Calculated properties

PBEsol predicts that BaSbAsO6 (space group P312) has a bulk elastic modulus of 104 GPa.

MACE-MPA-0+D3(BJ) (machine-learned potential) predicts that SiS2 (space group P4_2/nmc) has a bulk elastic modulus of 33 GPa.

MACE-MPA-0 (machine-learned potential) gives NbNi3 (space group P2_1/m) a bulk elastic modulus of 222 GPa.

r2SCAN gives Al5N4As (space group R-3m) a bulk elastic modulus of 170 GPa.

PET-OMat-S (machine-learned potential) gives La2TaPt4Si3 (space group P-4m2) a bulk elastic modulus of 141 GPa.

PET-OMAD-S (machine-learned potential) gives LaMgGa4 (space group P6/mmm) a bulk elastic modulus of 62 GPa.

PBEsol gives ZrRuCoIn (space group F-43m) a bulk elastic modulus of 185 GPa.

PET-OMat-S (machine-learned potential) gives SmInTe2 (space group R-3m) a bulk elastic modulus of 28 GPa.